r²SCAN+rVV10 gives CuBrCl<sub>4</sub> in C2/c, #15 a M<sub>tot</sub> (monolayer) of 2 μB per formula unit, a single-layer thickness (outermost atoms, center to center) of 5.18 angstrom, a bulk layer spacing d of 7.90 angstrom and a closest atomic contact between neighboring layers of 3.28 angstrom.